We ran r2SCAN on a Zn atom (bonded to 4 O; 3.31 Å from the defect) at an O vacancy (charge 0; the missing O was bonded to 1 In, 1 Ga and 2 Zn; nearest metals Zn at 1.4 Å, Zn at 1.7 Å, In at 2.3 Å, Ga at 2.7 Å and Ga at 3.1 Å) in amorphous InGaZnO4 (cooled at 3 K/ps) (remark: such values missed their lab check; a learned potential made the glass; includes a lasting rearrangement of the glass) and found that its ⁶⁷Zn NMR quadrupolar coupling parameter C_Q is -26.9 MHz and its EFG asymmetry parameter η is 0.72.